Calculated properties

With SevenNet-l3i5 (machine-learned potential), we obtain for trigonal HgGeTeO6 (P312) a C44 of 14.83 GPa, a ν_VRH of 0.363, a speed of sound (longitudinal, polycrystalline) of 4.618 km/s, a S-wave velocity of the polycrystalline material of 2.140 km/s and a θ_D from elastic constants of 305.3 K.

Calculations on monoclinic C2H2N4O12 (P2_1/c) (ε_biax = +2.4% in the (010) plane) with PET-OMat-S+D3(BJ) (machine-learned potential) yield an energy relative to the unstrained structure of 0.615 meV atom⁻¹ and an average in-plane stress (tensile positive) of 0.269 GPa.

Calculations on trigonal Ge3Si2C (P3m1) with DFT-r2SCAN yield an electronic density of states near the Fermi level (within about 0.4 eV) of 0.109 states/eV per atom.

Calculations on monoclinic Sc3SiCP2N (Pm) with DFT-r2SCAN yield an average distance from the Sc site to its 2 nearest neighbors of 2.196 angstrom.